Computed values

* HfMo2O8, neutral vacant Mo site in a sheet, 33-atom host supercell, chemical potentials taken from the elemental phases: WC (remark: doubtful: it includes the strain energy of another functional's geometry) formation enthalpy 11.9 eV
* Ba3Ga2 (#127), neutral Ga self-interstitial, supercell of 30 atoms: HSE density of electronic states g(E) within roughly 0.4 eV on either side of the Fermi level 0.854 states/eV per atom